At the PBE+D3(BJ) level, a sheet of alpha-TiNI (space group Pmmn) (2 layers) shows a mean distance to the nearest neighbour of 2.274 Å, a height between the outermost atoms of 14.68 Å and a mean spacing of the layers of 8.899 Å.
According to DFT-PBEsol, the monoclinic Ce2Cu3Zn (010) surface (space group Cm) (thickness t = 4.4 Å) has a mean distance to the nearest neighbour of 2.472 Å, a distance between the film's outermost nuclei of 2.955 Å and a shortest distance between two atoms of 2.381 Å.
At the DFT-PBEsol level, a (110) film of cadmium sulfide (CdS) (~10 Å thick, outermost S replaced by Te) shows a mean distance to the nearest neighbour of 2.535 Å, a height between the outermost atoms of 9.414 Å and a distance from a replaced site to the nearest atom of the rest of the film of 2.712 Å.
According to rev-vdW-DF2, a sheet of PbBrI (space group R3m) (3 layers) has a mean distance to the nearest neighbour of 3.123 Å, a height between the outermost atoms of 16.98 Å and a mean spacing of the layers of 6.701 Å.